formula & space group & functional & result \\
\hline
SnHBr$_{3}$ & P2$_{1}$/c, monoclinic & r2SCAN+rVV10 & d$_{NN}$(H–Br) 1.45 Å; d$_{NN}$(Sn–Br) 2.75 Å \\
Hf$_{3}$Pd$_{12}$In & P4/mmm, tetragonal & DFT-r2SCAN & d$_{NN}$(Hf–Pd) 2.75 Å; minimum Pd–Pd interatomic distance 2.80 Å; d$_{NN}$(Pd–In) 2.82 Å \\
Tl$_{7}$Sb$_{2}$ & Im-3m, cubic & r2SCAN+rVV10 & d$_{NN}$(Tl–Sb) 3.22 Å; minimum Tl–Tl interatomic distance 3.24 Å \\
Ti$_{2}$AuZn & P4/mmm, tetragonal & DFT-r2SCAN & d$_{NN}$(Ti–Au) 2.83 Å; d$_{NN}$(Ti–Zn) 2.83 Å \\
KNb$_{3}$O$_{6}$(TeO$_{3}$)$_{2}$ & Pbcm, orthorhombic & DFT-r2SCAN & d$_{NN}$(Nb–O) 1.80 Å; d$_{NN}$(Te–O) 1.88 Å; d$_{NN}$(K–O) 2.88 Å \\
UTaO$_{5}$ & P222$_{1}$, orthorhombic & r2SCAN+U & d$_{NN}$(Ta–O) 1.80 Å; d$_{NN}$(U–O) 2.04 Å \\
Ca$_{2}$Au$_{7}$Ge$_{2}$ & C2/m, monoclinic & DFT-r2SCAN & d$_{NN}$(Au–Ge) 2.56 Å; d$_{NN}$(Ca–Au) 3.06 Å \\
Ir$_{6}$Be$_{5}$Si & Immm, orthorhombic & DFT-r2SCAN & d$_{NN}$(Ir–Be) 2.41 Å; d$_{NN}$(Ir–Si) 2.45 Å \\
C$_{17}$H$_{14}$AgClN$_{2}$O$_{5}$ & P2$_{1}$/m, monoclinic & r2SCAN+rVV10 & d$_{NN}$(C–H) 1.08 Å; minimum C–C interatomic distance 1.22 Å; d$_{NN}$(C–O) 1.22 Å; d$_{NN}$(C–N) 1.34 Å; d$_{NN}$(O–Cl) 1.45 Å; d$_{NN}$(Ag–N) 2.15 Å \\
KCaGeBr₅ & No. 15 & r2SCAN+rVV10 & d$_{NN}$(Ge–Br) 2.55 Å; d$_{NN}$(Ca–Br) 2.85 Å; d$_{NN}$(K–Br) 3.26 Å \\
CaYON & P4/mmm & DFT-r2SCAN & d$_{NN}$(Ca–O) 2.42 Å; d$_{NN}$(Y–N) 2.42 Å \\
BiHfSe & P3m1, trigonal & r2SCAN+rVV10 & d$_{NN}$(Hf–Se) 2.61 Å; d$_{NN}$(Bi–Hf) 3.10 Å \\
Cs$_{2}$B$_{12}$Br$_{12}$ & R-3, rhombohedral & r2SCAN+rVV10 & minimum B–B interatomic distance 1.77 Å; d$_{NN}$(B–Br) 1.95 Å; d$_{NN}$(Cs–Br) 3.65 Å \\
TaNbSn & I4mm, tetragonal & DFT-r2SCAN & d$_{NN}$(Ta–Nb) 2.87 Å; d$_{NN}$(Nb–Sn) 2.96 Å \\
RhPdGe$_{2}$ & Pmc2$_{1}$, orthorhombic & DFT-r2SCAN & d$_{NN}$(Rh–Ge) 2.45 Å; d$_{NN}$(Pd–Ge) 2.49 Å \\
Ti$_{3}$Ru$_{4}$Al & Pmmm, orthorhombic & DFT-r2SCAN & d$_{NN}$(Ti–Ru) 2.59 Å; d$_{NN}$(Ru–Al) 2.63 Å \\